SiO$_{2}$(101) (α-cristobalite, single SiOH: 4.9 nm⁻²), Si atom (in C4H12NO3Si; bonded to N and 2 C, and to O of the surface) of the adsorbed product of the step O-SiMe2(NMe2)* + O3 → O-SiMe2(NMeCH2-OOOH)* (earlier: SiMe2(NMe2)2 binds at O-H and loses NMe2 as HNMe2), coverage 0.61 per nm² by HSE06 ΔSCF on r2SCAN+rVV10 geometries (remark: not checked against measurements; the product may have lower forms) => Si 2p3/2 core-electron binding energy shift (ΔCEBE) relative to Si attached to 2 N and 2 C in gaseous (Me2N)2SiMe2 1.21 eV
pristine Mo(110), Si atom (bonded to 3 H, and to 3 Mo of the surface) of intact adsorbed Si2H6, coverage 0.89 per nm² by RPBE ΔSCF on r2SCAN+rVV10 geometries (remark: not checked against measurements; partly dissociated, with a bond stretched by over 18%; at best metastable, as a reacted form is lower) => Si 2p3/2 CLS (reference: Si bonded to 3 H and Si in Si$_{2}$H$_{6}$ gas, adsorbate-free surface WF added) -2.24 eV